First-principles data

Formula	Symmetry	Functional	Result
NiSbO4	I41md	r²SCAN+U	shear modulus G 89.9 GPa; Young modulus 232 GPa; Poisson's ratio σ 0.29; ρ 6.37 g cm⁻³; B 182 GPa; universal elastic anisotropy (AU) 1.5
Eu6CrSi2S14	P3, No. 143	r²SCAN	S 3p orbital occupancy per atom 4.6; occupied S 3p band centre relative to EF -2.28 eV